Simulation summary

compound & space group & theory & remark & result \\
\hline
Ti₄MgS₈ & F4̄3m & r²SCAN & the magnetic order is undecided & net spin moment 0.00 μB per atom \\
Pb₂Zr₅B₈ & P6̄m2 & r2SCAN, for its lowest face & - & E_surf 0.26 J/m^2; work function 4.58 eV \\